Computed values

NaZnSiO3(OH) (No. 19), valence-band holes / HSE06 + SOC / thermopower S with 1e+18 carriers/cm³ at 600 K 788 μV/K / thermopower S with 1e+19 carriers/cm³ at 600 K 590 μV/K / thermopower S with 1e+20 carriers/cm³ at 600 K 392 μV/K / thermopower S with 1e+21 carriers/cm³ at 600 K 197 μV/K
ErS2 (No. 14), at 600 K / r2SCAN / intragrain lattice thermal conductivity along a for a grain size of 100 nm 1.1 W/m·K / single-grain lattice thermal conductivity κl (b axis, 100 nm grain) 1.2 W/m·K / lattice contribution to the thermal conductivity along c within one grain of size 100 nm 1.2 W/m·K
Rb2NaMnO4 (No. 11) / r2SCAN+U / single-axis rms displacement u_rms (Rb, 0 K) 0.053 Å / single-axis rms displacement u_rms (Na, 0 K) 0.063 Å / single-axis rms displacement u_rms (Mn, 0 K) 0.043 Å / single-axis rms displacement u_rms (O, 0 K) 0.071 Å
ZnGaPS (No. 160) / r2SCAN / εs 10.1